1. Al2O3/GaN(0001) interface, O atom (bonded to 3 Al at 1.85 to 1.89 Å; 2.8 Å from the defect's centre; 3.5 Å into the amorphous Al2O3 from the interface at the N face (000-1) of GaN) at interstitial H (charge +1; 5.3 Å into the amorphous Al2O3 from the interface at the N face (000-1) of GaN) in a stack: r²SCAN ΔSCF on HSE06 geometries (remark: atoms' shifts narrowly missed their lab check; one small model of the interface; the glass has partly ordered; includes a wider rearrangement of the stack) ΔBE (O 1s, same atom, with defect minus without) 0.37 eV
2. amorphous HfO2/amorphous In2O3 heterostructure, O atom (bonded to 1 Hf at 2.06 Å and 2 In at 2.08 to 2.12 Å; 2.6 Å from the defect's centre; 0.5 Å into the amorphous HfO2 from the interface) at an O vacancy with added F (charge +1; 2.3 Å into the amorphous HfO2 from the interface) in a stack: HSE06 ΔSCF (remark: atoms' shifts narrowly missed their lab check; one small model of the interface; includes this model's interface dipole) O 1s binding energy shift relative to the average inside the defect-free amorphous In2O3 0.64 eV
3. amorphous HfO2/amorphous In3GaZn2O8 heterostructure, O atom (bonded to 1 Ga at 1.94 Å, 2 In at 2.20 to 2.24 Å and 1 Hf at 2.37 Å; 4.3 Å from the defect's centre; 1.1 Å into the amorphous In3GaZn2O8 from the interface) at an O vacancy (charge +2; 0.5 Å into the amorphous In3GaZn2O8 from the interface) in a stack: HSE06 ΔSCF (remark: atoms' shifts narrowly missed their lab check; one small model of the interface; includes a wider rearrangement of the stack) ΔBE (O 1s, same atom, with defect minus without) 0.70 eV
4. monoclinic HfO2 (P21/c), La on Hf's site next to W on Hf's site, charge +1, atom: O with 1 W at 1.89 Å and 2 Hf at 2.21 to 2.24 Å, 1.9 Å from the defect: r²SCAN ΔSCF (remark: such values missed their lab check) O 1s binding energy shift with respect to the corresponding site in the pristine bulk 1.07 eV, O 1s binding energy minus its site-averaged value in the defect-free lattice 0.83 eV, initial-state term of ΔEB(O 1s) (defective minus perfect crystal, same site) 1.44 eV, final-state contribution to the O 1s core-level shift relative to the same site in the perfect crystal -0.37 eV
5. a-In–Ga–Zn–O with cation ratio In:Ga:Zn = 1:2:1, O atom (neighbours Ga at 1.85 Å (which has 4 O), Zn at 1.92 Å (4 O), In at 2.06 Å (4 O); 3.03 Å from the defect) at an O vacancy (charge 0; the missing O was bonded to 1 In, 1 Ga and 1 Zn; nearest metals Ga at 1.7 Å, Zn at 1.7 Å, In at 2.9 Å, Ga at 3.1 Å and Ga at 3.2 Å): r²SCAN ΔSCF (remark: not checked against measurements; a learned potential made the glass; includes a lasting rearrangement of the glass) O 1s core-level shift (CLS) from the mean O binding energy in the pristine film 0.62 eV
6. fluorine-passivated Si(100)-2×1 surface with a single F on every dimer atom, O atom (in CH2O2; bonded to H and C) of reacted HCOOH (inserted into a surface Si-Si bond), adsorption density 0.85 nm⁻²: r²SCAN ΔSCF on r²SCAN+rVV10 geometries (remark: not checked against measurements; other products may be lower) ΔBE(O 1s) vs. O bonded to H and C in HCOOH(g) -1.42 eV, initial-state term of the O 1s core-level binding-energy shift relative to O with H and C neighbours in gaseous HCOOH 0.83 eV, final-state (core-hole screening) contribution to ΔEB(O 1s), ref. O bonded to H and C in gaseous HCOOH -2.25 eV
7. amorphous Al2O3 on amorphous InGaZn4O7, O atom (bonded to 2 Al at 1.80 to 1.97 Å, 1 Ga at 1.89 Å and 1 Zn at 2.19 Å; 4.6 Å from the defect's centre; 0.4 Å into the amorphous Al2O3 from the interface) at an O vacancy (charge +2; 1.4 Å into the amorphous InGaZn4O7 from the interface) in a stack: r²SCAN ΔSCF on HSE06 geometries (remark: atoms' shifts narrowly missed their lab check; one small model of the interface) O 1s binding energy shift relative to the average inside the defect-free amorphous Al2O3 1.39 eV
8. In2O3 (amorphous), O atom (neighbours In at 2.16 Å (which has 5 O), In at 2.17 Å (5 O), In at 2.21 Å (5 O), In at 2.22 Å (6 O)), melt-quench model no. 6, without defects: r²SCAN ΔSCF (remark: not checked against measurements; a learned potential made the glass) O 1s core-level shift (CLS) from the mean O binding energy in the pristine film 0.66 eV